calcium silver phosphide CaAgP (P-62m) by r2SCAN with spin–orbit coupling (remark: The undoped crystal's own electrons and holes change the coefficient by 10 μV/K or more up to 10¹⁸ per cm³ at 300 K, up to 10¹⁹ at 600 K and up to 10¹⁹ at 900 K, and the second set's often at heavier doping and lower temperature too. Those values hang on the gap, and on giving electrons and holes the same relaxation time. r2SCAN usually makes a gap too narrow. HSE06 gives these bands a gap of 0.18 eV) → ni at 300 K 1.3e+18 per cm³, ni at 600 K 4.3e+18 per cm³, ni at 900 K 9e+18 per cm³
vanadium molybdenum oxide V2MoO8 (Cmm2) by r2SCAN with spin–orbit coupling (remark: The undoped crystal's own electrons and holes change the coefficient by 10 μV/K or more up to 10¹⁸ per cm³ at 900 K, and the second set's often at heavier doping and lower temperature too. Those values hang on the gap, and on giving electrons and holes the same relaxation time. r2SCAN usually makes a gap too narrow. HSE06 gives these bands a gap of 2.12 eV) → ni at 600 K 4.6e+15 per cm³, ni at 900 K 3.6e+17 per cm³
Cu2HgSe2SnTe2 (C2) by r2SCAN with spin–orbit coupling (remark: The undoped crystal's own electrons and holes change the coefficient by 10 μV/K or more up to 10¹⁹ per cm³ at 300 K, up to 10²⁰ at 600 K and up to 10²⁰ at 900 K, and the second set's often at heavier doping and lower temperature too. Those values, of which some even have their sign reversed, hang on the overlap, and on giving electrons and holes the same relaxation time. r2SCAN can close a real gap. HSE06 gives these bands a gap of 0.27 eV) → ni at 300 K 9.1e+18 per cm³, ni at 600 K 2.5e+19 per cm³, ni at 900 K 5.2e+19 per cm³
Cu2MgRh4S8 (R-3m) by HSE06 with spin–orbit coupling → ni at 600 K 2.9e+16 per cm³, ni at 900 K 1.2e+18 per cm³
strontium germanide Sr5Ge3 (I4/mcm) by r2SCAN with spin–orbit coupling (remark: The undoped crystal's own electrons and holes change the coefficient by 10 μV/K or more up to 10²¹ per cm³ at 300 K, up to 10²¹ at 600 K and up to 10²¹ at 900 K, and the second set's often at heavier doping and lower temperature too. Those values, of which some even have their sign reversed, hang on the overlap, and on giving electrons and holes the same relaxation time. r2SCAN can close a real gap. HSE06 gives these bands no gap) → ni at 300 K 3e+20 per cm³, ni at 600 K 3.9e+20 per cm³, ni at 900 K 5.3e+20 per cm³
Sb4SiTe7 (P-3m1) by HSE06 with spin–orbit coupling → ni at 300 K 1.8e+17 per cm³, ni at 600 K 2.8e+18 per cm³, ni at 900 K 1.4e+19 per cm³
AgSSeY (P2_1) by HSE06 with spin–orbit coupling → ni at 900 K 2.3e+14 per cm³
chalcopyrite As2BeSn by HSE06 with spin–orbit coupling → ni at 600 K 2.3e+14 per cm³, ni at 900 K 2.8e+16 per cm³